Simulation summary

Task: estimate the HISS result for FeSrO6I (space group P312, #149) (remark: not the ground state).
Answer: calculated widest band gap in the vicinity of the Fermi level 4.061 eV, calculated energy gap between occupied and unoccupied states 4.061 eV and maximum spin magnetic moment on a single atom 4.242 μB

Q: What does PBEsol+DMFT give for Au substituting for Si in Fe5Si3 (space group P63/mcm) (1 in 12)?
A: The maximum PM-phase persistent d-shell moment is 2.022 μB and the maximum instantaneous local moment of a d shell is 2.442 μB.

Q: What does GAM give for Sc2LiAl2 (space group P4/mbm) (remark: doubtful: it relaxed to a cell whose proportions differ from the given one's by over 8%)?
A: The density of states within about 0.4 eV of the Fermi energy is 0.782 states/eV per atom.

Q: What does AM05 give for a K-for-Ca substitution (6-fold site) in PdCa4O6 (space group R-3c, #167) (1 of 16 replaced) (remark: doubtful: it includes the strain energy of another functional's geometry)?
A: The substitution energy E_sub is 4.99 eV.

Task: estimate the HSE06+D3 result for Mg2Al2Se3Te2 (space group P-3m1).
Answer: calculated smallest valence-to-conduction band gap at the same k-point 3.007 eV

Task: estimate the r²SCAN result for a Cl-for-C substitution in AlTi2C MAX phase (space group P6_3/mmc, #194) (1 of 8 replaced).
Answer: lattice constant a 3.075 angstrom, unit-cell edge length c 13.76 angstrom, average distance from the dopant site to its 6 nearest neighbors 2.282 angstrom and relative change in volume per atom 1.653 %

Q: What does MACE-MPA-0 (machine-learned potential) give for Ni2HfAs2 (space group P-3m1, #164)?
A: The VRH shear modulus G is 28.50 GPa, the Young's modulus (Voigt–Reuss–Hill average) is 80.02 GPa, the elastic stiffness coefficient c11 is 224.1 GPa, the elastic stiffness coefficient c12 is 111.4 GPa, the elastic stiffness coefficient c13 is 97.14 GPa and the elastic stiffness coefficient c33 is 195.8 GPa.

Task: estimate the r²SCAN result for a (111)-oriented surface of Ru6Hf2C (space group Fm-3m, #225) (13.7 Å thick layer).
Answer: density of states within about 0.2 eV of the Fermi energy 0.978 states/eV per atom